Simulation summary

a (010)-oriented ZrPd2Si2 surface in Cmc2_1 (film 22.4 angstroms in thickness) was studied in r²SCAN, where its DOS within ~0.2 eV of EF equals 0.425 states/eV per atom.
Within PBEsol, a (001)-oriented CoAgCu surface in C2/m (film 13.5 angstroms in thickness) is found to have a DOS within ~0.2 eV of EF of 0.823 states/eV per atom, a spin polarization ratio near the Fermi energy of -59.99 % and a maximum local spin moment of 1.681 Bohr magnetons.
a (0001)-oriented Rh2Cu2Zn3 surface in R-3m (film 18.1 angstroms in thickness) was studied in r²SCAN, where its DOS within ~0.2 eV of EF equals 0.474 states/eV per atom.
a (11-20)-oriented GaAl5 surface in P-6m2 (film 4.3 angstroms in thickness) was studied in r²SCAN (remark: doubtful), where its DOS within ~0.2 eV of EF equals 0.415 states/eV per atom.
The (11-20) surface of TiTa2WN4 in P3m1 (5.8 Å film) was studied in r²SCAN, where its DOS within ~0.2 eV of EF equals 0.620 states/eV per atom.
a (11-20)-oriented CaPtP surface in P-6m2 (film 22.1 angstroms in thickness) was studied in HISS, where its DOS within ~0.2 eV of EF equals 0.351 states/eV per atom.
Within HSEsol, LaO in I-43m is found to have a DOS within ~0.2 eV of EF of 0.514 states/eV per atom.
a (010)-oriented ScHf2NiCu2Al3 surface in Amm2 (film 5.6 angstroms in thickness) was studied in r²SCAN+rVV10, where its DOS within ~0.2 eV of EF equals 0.855 states/eV per atom.
Within r²SCAN, a (010)-oriented Sc2CuGe2 surface in C2/m (film 8.1 angstroms in thickness) is found to have a DOS within ~0.2 eV of EF of 0.712 states/eV per atom.
Within HSE06, a (10-10) film of Y4PdZn2Al (about 7 Å thick ({211} on the underlying cubic axes), with Sn for the outermost Al) is found to have a DOS within ~0.2 eV of EF of 0.555 states/eV per atom.
Within r²SCAN, Rh8Pt in I4/mmm is found to have a DOS within ~0.2 eV of EF of 1.354 states/eV per atom.
a (001)-oriented AgCu surface in Cmmm (film 6.9 angstroms in thickness) was studied in PBEsol (remark: doubtful: the k-mesh, or the interpolation on it, may be too coarse), where its DOS within ~0.2 eV of EF equals 0.239 states/eV per atom.
Within PBEsol, TiFe2Al in Fm-3m is found to have a DOS within ~0.2 eV of EF of 0.891 states/eV per atom, a mean carrier speed at the Fermi energy of 2.162 10⁵ m/s, a spin polarization ratio near the Fermi energy of -73.68 % and a maximum local spin moment of 0.584 Bohr magnetons.
Within PBEsol, CaZn2Al2 in P4/nmm (remark: doubtful) is found to have a DOS within ~0.2 eV of EF of 0.333 states/eV per atom.
Within TM, Rh2NiAl4 in R-3m is found to have a DOS within ~0.2 eV of EF of 0.292 states/eV per atom.
Within BLYP, a (110)-oriented La8PtAu2 surface in C2/m (film 15.0 angstroms in thickness) is found to have a DOS within ~0.2 eV of EF of 1.296 states/eV per atom.
Within r²SCAN, a (001)-oriented Ti2NbPt3 surface in Imma (film 17.7 angstroms in thickness) is found to have a DOS within ~0.2 eV of EF of 0.769 states/eV per atom, a spin polarization ratio near the Fermi energy of 11.01 % and a maximum local spin moment of 0.960 Bohr magnetons.
A thin film exposing the (110) face of La4Sc (approximately 8 Å thick, {100} in cubic notation, with gadolinium replacing the outermost lanthanum) was studied in HISS, where its DOS within ~0.2 eV of EF equals 0.825 states/eV per atom, its spin polarization ratio near the Fermi energy equals 28.27 % and its maximum local spin moment equals 7.650 Bohr magnetons.
The (10-10) surface of ZrIrAs in P-62m (17.0 Å film) was studied in r²SCAN, where its DOS within ~0.2 eV of EF equals 0.430 states/eV per atom.
Within HSE06, a (100)-oriented MoIr5 surface in C2/m (film 12.2 angstroms in thickness) is found to have a DOS within ~0.2 eV of EF of 0.711 states/eV per atom.
a (101)-oriented TaWSi4 surface in P4/mmm (film 12.0 angstroms in thickness) was studied in WC, where its DOS within ~0.2 eV of EF equals 0.437 states/eV per atom.
Within r²SCAN, TmCo2B2C in I4/mmm is found to have a DOS within ~0.2 eV of EF of 0.960 states/eV per atom, a spin polarization ratio near the Fermi energy of -78.49 % and a maximum local spin moment of 1.682 Bohr magnetons.
Within rVV10, a (100)-oriented NpPd2Si2 surface in I4/mmm (film 6.0 angstroms in thickness) (remark: not the ground state) is found to have a DOS within ~0.2 eV of EF of 0.875 states/eV per atom, a spin polarization ratio near the Fermi energy of 26.03 % and a maximum local spin moment of 3.771 Bohr magnetons.
a (11-20)-oriented Sc2PAs surface in R-3m (film 7.5 angstroms in thickness) was studied in PBEsol, where its DOS within ~0.2 eV of EF equals 0.232 states/eV per atom.